Calculated properties

1. amorphous indium zinc oxide with an atomic In:Zn ratio of 2:1, O atom (bonded to 2 In and 2 Zn; 3.33 Å from the defect) at interstitial H (charge +1; as a hydroxyl; nearest metals Zn at 2.4 Å, In at 2.6 Å, In at 2.8 Å, In at 2.8 Å and In at 3.4 Å): LAK on r2SCAN geometries (remark: such values missed their lab check; a learned potential made the glass; includes a lasting rearrangement of the glass) quadrupole coupling C_Q of ¹⁷O 1.93 MHz
2. amorphous gallium zinc oxide with an atomic Ga:Zn ratio of 1:1, O atom (bonded to 2 Ga and 1 Zn; 2.92 Å from the defect) at an O vacancy with one H 2.5 Å away (charge -1; as H on metal; the missing O was bonded to 1 Ga and 2 Zn; the metals nearest to the vacant site are Ga at 1.6 Å, Zn at 1.7 Å, Zn at 2.2 Å, Ga at 2.9 Å and Ga at 3.3 Å): LAK on r2SCAN geometries (remark: such values missed their lab check; a learned potential made the glass; metals trap two of the electrons; the sign means little, as η is near 1) quadrupole coupling C_Q of ¹⁷O 4.03 MHz
3. amorphous indium gallium oxide with an atomic In:Ga ratio of 1:5, O atom (bonded to 3 Ga; 3.88 Å from the defect) at an O vacancy (charge 0; the missing O was bonded to 3 Ga; nearest metals Ga at 1.7 Å, Ga at 2.2 Å, Ga at 2.2 Å, Ga at 3.4 Å and Ga at 3.5 Å): HSE06 on r2SCAN geometries (remark: such values missed their lab check; a learned potential made the glass; includes a lasting rearrangement of the glass) quadrupole coupling C_Q of ¹⁷O 5.91 MHz
4. amorphous gallium zinc oxide with an atomic Ga:Zn ratio of 1:2, O atom (of a hydroxyl; neighbours Ga at 1.91 Å (which has 4 O), Zn at 1.96 Å (3 O), Zn at 2.18 Å (5 O); H at 1.008 Å; 1.01 Å from the defect) at an O vacancy holding two H (charge +2; as one H on metal and a hydroxyl; the missing O was bonded to 1 Ga and 3 Zn; nearest metals Zn at 1.7 Å, Zn at 2.0 Å, Zn at 2.9 Å, Ga at 3.0 Å and Zn at 3.1 Å): r²SCAN (remark: such values missed their lab check; a learned potential made the glass; includes a lasting rearrangement of the glass) quadrupole coupling C_Q of ¹⁷O 4.47 MHz, field-gradient asymmetry η 0.68
5. In-Ga-Zn oxide (amorphous, 2:3:1 metal atomic ratio), O atom (bonded to 1 In, 2 Ga and 1 Zn at 1.85 to 2.22 Å), no defects, quench #7: r2SCAN with semicore states (remark: such values missed their lab check; a learned potential made the glass) quadrupole coupling C_Q of ¹⁷O 2.45 MHz
6. amorphous gallium zinc oxide with an atomic Ga:Zn ratio of 2:1, O atom (bonded to 2 Ga and 1 Zn; 3.07 Å from the defect) at an O vacancy holding one H (charge -1; as H on metal; the missing O was bonded to 3 Ga; nearest metals Ga at 1.6 Å, Ga at 1.7 Å, Ga at 2.2 Å, Zn at 3.3 Å and Ga at 3.5 Å): LAK on r2SCAN geometries (remark: such values missed their lab check; a learned potential made the glass; metals trap two of the electrons) quadrupole coupling C_Q of ¹⁷O 4.27 MHz
7. amorphous gallium zinc oxide with an atomic Ga:Zn ratio of 5:1, O atom (bonded to 3 Ga; 3.37 Å from the defect) at an O vacancy (charge 0; the missing O was bonded to 3 Ga; nearest metals Ga at 1.5 Å, Ga at 1.7 Å, Ga at 2.9 Å, Ga at 3.0 Å and Zn at 3.5 Å): HSE06 on r2SCAN geometries (remark: such values missed their lab check; a learned potential made the glass) quadrupole coupling C_Q of ¹⁷O -3.39 MHz
8. amorphous In-Ga-Zn oxide (In:Ga:Zn = 3:1:1), O atom (bonded to 3 In; to 4 In without the defect; 3.25 Å from the defect) at an O vacancy holding two H (charge +2; as one H on metal and a hydroxyl; the missing O was bonded to 4 In; nearest metals In at 2.1 Å, In at 2.5 Å, In at 2.6 Å, In at 3.1 Å and In at 3.7 Å): HSE06 on r2SCAN geometries (remark: such values missed their lab check; a learned potential made the glass) quadrupole coupling C_Q of ¹⁷O -4.00 MHz
9. amorphous indium zinc oxide with an atomic In:Zn ratio of 1:1, O atom (bonded to 2 In and 2 Zn; 3.50 Å from the defect) at interstitial H (charge -1; as a hydroxyl; nearest metals Zn at 2.5 Å, Zn at 2.7 Å, In at 2.8 Å, In at 2.8 Å and In at 3.0 Å): HSE06 on r2SCAN geometries (remark: such values missed their lab check; a learned potential made the glass; it may ionize in a larger cell; metals trap two of the electrons, and in HSE06 such forms are almost never as stable as charge +1) quadrupole coupling C_Q of ¹⁷O 4.18 MHz
10. amorphous In-Ga oxide (In:Ga = 2:1), O atom (bonded to 2 In and 1 Ga at 1.87 to 2.19 Å), defect-free, quenched sample 3: r2SCAN with semicore states (remark: such values missed their lab check; a learned potential made the glass) quadrupole coupling C_Q of ¹⁷O 3.58 MHz
11. amorphous In-Ga-Zn oxide (In:Ga:Zn = 1:3:6), O atom (bonded to 1 In, 1 Ga and 2 Zn; 3.31 Å from the defect) at an O vacancy holding one H (charge +1; as H on metal; the missing O was bonded to 4 Zn; nearest metals Zn at 1.8 Å, Zn at 2.1 Å, Zn at 2.7 Å, Zn at 2.8 Å and Ga at 3.5 Å): r²SCAN (remark: such values missed their lab check; a learned potential made the glass) quadrupole coupling C_Q of ¹⁷O -3.63 MHz, field-gradient asymmetry η 0.52
12. amorphous In-Ga-Zn oxide (In:Ga:Zn = 3:2:1), O atom (bonded to 3 In and 1 Zn; 3.05 Å from the defect) at interstitial H (charge -1; as H on metal; nearest metals Zn at 1.7 Å, In at 1.8 Å, In at 2.6 Å, In at 3.3 Å and Ga at 3.7 Å): LAK on r2SCAN geometries (remark: such values missed their lab check; a learned potential made the glass; usually not the lowest form at this charge) quadrupole coupling C_Q of ¹⁷O -1.03 MHz
13. In-Ga-Zn oxide (amorphous, 2:1:2 metal atomic ratio), O atom (bonded to 1 In, 1 Ga and 2 Zn; 3.32 Å from the defect) at an O vacancy holding one H (charge -1; as H on metal; the missing O was bonded to 2 In and 2 Zn; nearest metals In at 2.0 Å, Zn at 2.0 Å, In at 2.1 Å, Zn at 2.3 Å and Ga at 3.4 Å): r²SCAN (remark: such values missed their lab check; a learned potential made the glass; it may ionize in a larger cell; metals trap two of the electrons, and in HSE06 such forms are almost never as stable as charge +1) quadrupole coupling C_Q of ¹⁷O 2.41 MHz, field-gradient asymmetry η 0.21
14. amorphous gallium zinc oxide with an atomic Ga:Zn ratio of 1:5, O atom (bonded to 3 Zn; 2.94 Å from the defect) at an O vacancy holding one H (charge -1; as H on metal; the missing O was bonded to 1 Ga and 2 Zn; nearest metals Ga at 1.5 Å, Zn at 1.5 Å, Zn at 1.9 Å, Zn at 3.1 Å and Zn at 3.2 Å): r²SCAN (remark: such values missed their lab check; a learned potential made the glass; it may ionize in a larger cell; metals trap two of the electrons, and in HSE06 such forms are almost never as stable as charge +1) quadrupole coupling C_Q of ¹⁷O 2.24 MHz, field-gradient asymmetry η 0.44
15. In-Ga-Zn oxide (amorphous, 3:1:2 metal atomic ratio), O atom (bonded to 1 In and 3 Zn; 2.98 Å from the defect) at an O vacancy with one H 3.6 Å away (charge -1; as H on metal; the missing O was bonded to 3 In and 1 Ga; the metals nearest to the vacant site are Zn at 1.5 Å, Ga at 1.6 Å, In at 2.5 Å, Zn at 2.8 Å and Zn at 3.5 Å): LAK on r2SCAN geometries (remark: such values missed their lab check; a learned potential made the glass; it may ionize in a larger cell; metals trap two of the electrons, and in HSE06 such forms are almost never as stable as charge +1) quadrupole coupling C_Q of ¹⁷O 1.98 MHz
16. amorphous indium gallium oxide with an atomic In:Ga ratio of 3:1, O atom (bonded to 3 In and 1 Ga; 3.00 Å from the defect) at interstitial H (charge -1; as a hydroxyl; nearest metals In at 2.6 Å, In at 2.6 Å, In at 2.7 Å, In at 2.7 Å and In at 3.1 Å): r²SCAN (remark: such values missed their lab check; a learned potential made the glass; metals trap two of the electrons, and in HSE06 such forms are almost never as stable as charge +1; includes a lasting rearrangement of the glass) quadrupole coupling C_Q of ¹⁷O -2.67 MHz, field-gradient asymmetry η 0.59
17. In-Ga-Zn oxide (amorphous, 1:1:2 metal atomic ratio), O atom (bonded to 1 Ga and 3 Zn; 3.02 Å from the defect) at an O vacancy (charge 0; the missing O was bonded to 2 Ga and 1 Zn; nearest metals Zn at 1.5 Å, Ga at 1.8 Å, Ga at 2.1 Å, Zn at 3.1 Å and Zn at 3.3 Å): r²SCAN (remark: such values missed their lab check; a learned potential made the glass; includes a lasting rearrangement of the glass) quadrupole coupling C_Q of ¹⁷O 3.14 MHz, field-gradient asymmetry η 0.34
18. amorphous indium gallium oxide with an atomic In:Ga ratio of 1:2, O atom (bonded to 2 In and 1 Ga at 1.85 to 2.12 Å), no defects, quench #4: r2SCAN with semicore states (remark: such values missed their lab check; a learned potential made the glass) quadrupole coupling C_Q of ¹⁷O 5.21 MHz
19. amorphous In-Ga-Zn oxide (In:Ga:Zn = 4:1:1), O atom (bonded to 3 In; 3.99 Å from the defect) at interstitial H (charge -1; as a hydroxyl; nearest metals In at 2.4 Å, Ga at 2.5 Å, In at 2.5 Å, In at 2.6 Å and Zn at 2.7 Å): HSE06 on r2SCAN geometries (remark: such values missed their lab check; a learned potential made the glass; it may ionize in a larger cell; metals trap two of the electrons, and in HSE06 such forms are almost never as stable as charge +1; includes a lasting rearrangement of the glass) quadrupole coupling C_Q of ¹⁷O 3.66 MHz
20. In-Ga-Zn oxide (amorphous, 1:3:2 metal atomic ratio), O atom (bonded to 2 Ga and 1 Zn; 3.52 Å from the defect) at an O vacancy (charge 0; the missing O was bonded to 2 Ga and 2 Zn; nearest metals Zn at 1.5 Å, Ga at 1.5 Å, Zn at 2.3 Å, Ga at 2.3 Å and Ga at 3.5 Å): r²SCAN (remark: such values missed their lab check; a learned potential made the glass) quadrupole coupling C_Q of ¹⁷O 4.38 MHz, field-gradient asymmetry η 0.35
21. In-Ga-Zn oxide (amorphous, 2:1:1 metal atomic ratio), O atom (bonded to 2 In and 1 Ga; to 3 In and 1 Ga without the defect; 1.73 Å from the defect) at interstitial H (charge -1; as a hydroxyl; nearest metals Ga at 2.4 Å, In at 2.5 Å, Ga at 2.7 Å, Zn at 2.7 Å and In at 2.7 Å): HSE06 on r2SCAN geometries (remark: such values missed their lab check; a learned potential made the glass; metals trap two of the electrons, and in HSE06 such forms are almost never as stable as charge +1; includes a lasting rearrangement of the glass) quadrupole coupling C_Q of ¹⁷O -3.84 MHz
22. amorphous indium zinc oxide with an atomic In:Zn ratio of 5:1, O atom (bonded to 4 In at 2.05 to 2.28 Å), no defects, quench #6: r2SCAN with semicore states (remark: such values missed their lab check; a learned potential made the glass) quadrupole coupling C_Q of ¹⁷O 1.99 MHz
23. In-Ga-Zn oxide (amorphous, 5:1:3 metal atomic ratio), O atom (bonded to 1 In, 1 Ga and 2 Zn; 3.31 Å from the defect) at interstitial H (charge -1; as a hydroxyl; nearest metals Ga at 2.3 Å, Zn at 2.4 Å, In at 2.7 Å, Zn at 2.8 Å and In at 2.9 Å): HSE06 on r2SCAN geometries (remark: such values missed their lab check; a learned potential made the glass; it may ionize in a larger cell; metals trap two of the electrons, and in HSE06 such forms are almost never as stable as charge +1; includes a lasting rearrangement of the glass) quadrupole coupling C_Q of ¹⁷O 1.47 MHz
24. amorphous indium gallium oxide with an atomic In:Ga ratio of 1:1, O atom (bonded to 1 In and 2 Ga; 3.01 Å from the defect) at an O vacancy (charge 0; the missing O was bonded to 1 In and 2 Ga; nearest metals Ga at 1.5 Å, Ga at 1.7 Å, In at 2.3 Å, In at 3.5 Å and In at 3.6 Å): LAK on r2SCAN geometries (remark: such values missed their lab check; a learned potential made the glass) quadrupole coupling C_Q of ¹⁷O 5.46 MHz
25. In-Ga-Zn oxide (amorphous, 1:2:1 metal atomic ratio), O atom (bonded to 1 In and 2 Ga; 3.23 Å from the defect) at interstitial H (charge -1; as a hydroxyl; nearest metals Ga at 2.3 Å, Ga at 2.3 Å, Zn at 2.8 Å, Zn at 3.0 Å and In at 3.0 Å): r²SCAN (remark: such values missed their lab check; a learned potential made the glass; metals trap two of the electrons, and in HSE06 such forms are almost never as stable as charge +1; includes a lasting rearrangement of the glass) quadrupole coupling C_Q of ¹⁷O 4.52 MHz, field-gradient asymmetry η 0.78
26. Ga2O3 with an amorphous structure, O atom (bonded to 4 Ga; to 3 Ga without the defect; 2.60 Å from the defect) at an O vacancy holding two H (charge +2; as one H on metal and a hydroxyl; the missing O was bonded to 3 Ga; nearest metals Ga at 1.8 Å, Ga at 1.8 Å, Ga at 2.3 Å, Ga at 2.9 Å and Ga at 3.3 Å): HSE06 on r2SCAN geometries (remark: such values missed their lab check; a learned potential made the glass) quadrupole coupling C_Q of ¹⁷O -3.84 MHz
27. In-Ga-Zn oxide (amorphous, 1:4:1 metal atomic ratio), O atom (bonded to 2 Ga and 1 Zn; 2.66 Å from the defect) at an O vacancy holding one H (charge +1; as H on metal; the missing O was bonded to 1 In, 1 Ga and 1 Zn; nearest metals Ga at 1.9 Å, In at 2.1 Å, Zn at 2.2 Å, Ga at 3.5 Å and Zn at 3.6 Å): LAK on r2SCAN geometries (remark: such values missed their lab check; a learned potential made the glass) quadrupole coupling C_Q of ¹⁷O 4.46 MHz
28. amorphous indium zinc oxide with an atomic In:Zn ratio of 1:2, O atom (bonded to 1 In and 3 Zn at 1.95 to 2.26 Å), no defects, quench #7: r2SCAN with semicore states (remark: such values missed their lab check; a learned potential made the glass; the sign means little, as η is near 1) quadrupole coupling C_Q of ¹⁷O -2.70 MHz
29. amorphous In2O3, O atom (bonded to 3 In; 3.55 Å from the defect) at interstitial H (charge +1; as a hydroxyl; nearest metals In at 2.6 Å, In at 2.7 Å, In at 3.1 Å, In at 3.3 Å and In at 3.4 Å): HSE06 on r2SCAN geometries (remark: such values missed their lab check; a learned potential made the glass; includes a lasting rearrangement of the glass) quadrupole coupling C_Q of ¹⁷O 6.40 MHz
30. amorphous InGaZnO4 cooled from the melt at 3 K/ps, O atom (bonded to 1 In and 2 Ga; 2.59 Å from the defect) at an O vacancy with one H 3.4 Å away (charge -1; as H on metal; the missing O was bonded to 2 Ga and 2 Zn; the metals nearest to the vacant site are Zn at 1.3 Å, Zn at 1.6 Å, Ga at 2.3 Å, In at 2.8 Å and Ga at 3.2 Å): HSE06 on r2SCAN geometries (remark: such values missed their lab check; a learned potential made the glass; it may ionize in a larger cell; metals trap two of the electrons, and in HSE06 such forms are almost never as stable as charge +1) quadrupole coupling C_Q of ¹⁷O 5.17 MHz
31. amorphous indium zinc oxide with an atomic In:Zn ratio of 1:5, O atom (bonded to 1 In and 3 Zn; 3.82 Å from the defect) at an O vacancy (charge +2; the missing O was bonded to 4 Zn; nearest metals Zn at 1.9 Å, Zn at 2.0 Å, Zn at 2.1 Å, Zn at 2.9 Å and Zn at 3.3 Å): r²SCAN (remark: such values missed their lab check; a learned potential made the glass) quadrupole coupling C_Q of ¹⁷O 2.76 MHz, field-gradient asymmetry η 0.61
32. amorphous indium zinc oxide with an atomic In:Zn ratio of 1:3, O atom (bonded to 3 In; 2.91 Å from the defect) at an O vacancy holding two H (charge +2; as one H on metal and a hydroxyl; the missing O was bonded to 1 In and 3 Zn; nearest metals In at 1.9 Å, Zn at 2.2 Å, Zn at 2.2 Å, Zn at 2.3 Å and In at 3.3 Å): LAK on r2SCAN geometries (remark: such values missed their lab check; a learned potential made the glass) quadrupole coupling C_Q of ¹⁷O 4.23 MHz